Q: What does r²SCAN+D4 give for orthorhombic LaAsS (#62)?
A: The density is 5.73 g/cm³, the formation energy with respect to competing phases is -97 meV per atom and the density of states at the Fermi energy is 0.00 per eV per atom.

Q: What does r2SCAN give for a (1 0 0) slab of cubic Sc3SnB (#221)?
A: The surface energy γ is 1.42 J/m2.

Task: estimate the HSE06 result for Li10Au3Zn4GaAl2As10 (C222).
Answer: volume per atom 17.7 A^3/atom

Task: estimate the optB86b-vdW result for rhombohedral In3Te4 (#166).
Answer: density 5.69 g/cm³, formation energy with respect to competing phases 63 meV per atom and density of states at the Fermi energy 0.61 per eV per atom

Q: What does HSE06 give for rhombohedral B9C2N9 (#160)?
A: The calculated Eg (direct) is 4.76 eV.

Q: What does r2SCAN give for rhombohedral CaPt3O7 (#148)?
A: The calculated Eg (direct) is 1.98 eV.

Q: What does r2SCAN give for tetragonal NdRhGe3 (#107)?
A: The density is 7.95 g/cm³, the formation energy with respect to competing phases is -4 meV per atom and the density of states at the Fermi energy is 0.29 per eV per atom.

Task: estimate the AMSET without the carriers' screening of phonons (r²SCAN's bands fitted to HSE06's, with spin-orbit coupling) result for monoclinic Na2InAlGe4 (#9) (temperature: 900, bands: hse06, carriers: electrons, doping: 19).
Answer: AMSET-predicted Seebeck coefficient α at 900 K for 10¹⁹ cm⁻³ electron doping -438 μV/K, n-type PF_max at 900 K calculated with AMSET 42.4 μW/(cm K²), (S²σ)_max along the best-performing axis (n-type, T = 900 K, AMSET) 51.2 μW/(cm K²), ratio of the maximum n-type power factor along the best axis to the worst-axis power factor at the same carrier concentration (AMSET, 900 K) 1.9 and maximum figure of merit zT under electron doping at 900 K using an assumed lattice thermal conductivity 1.94

Task: estimate the r2SCAN result for orthorhombic Ga2Ge2S7 (#36).
Answer: bulk modulus B0 29 GPa

Task: estimate the HSE06 result for rhombohedral LiCuTiO3 (#161).
Answer: enthalpy of formation -2.06 eV per atom

Q: What does r2SCAN give for a (0 0 1) slab of orthorhombic YInTe3 (#70)?
A: The surface energy γ is 0.07 J/m2.

Q: What does G₀W₀@r²SCAN (with r²SCAN's spin-orbit coupling added) give for tetragonal BaHg2As2 (#141)?
A: The calculated direct bandgap Eg,dir (G0W0 with SOC) is 1.37 eV and the calculated minimum direct gap minus fundamental gap from G0W0 with spin-orbit coupling is 0.05 eV.

Q: What does r2SCAN give for orthorhombic ZrMoGe (#64)?
A: The enthalpy of formation is -0.61 eV per atom.

Task: estimate the HSE06 result for CdZnInOF5 (Pna21).
Answer: calculated Eg (direct) 3.79 eV

Q: What does r2SCAN give for rhombohedral Sc8O7N (#166)?
A: The enthalpy of formation is -3.03 eV per atom.

Task: estimate the r²SCAN+rVV10 result for orthorhombic Ba3GeO4 (#31).
Answer: net magnetization 0.00 μ_B/atom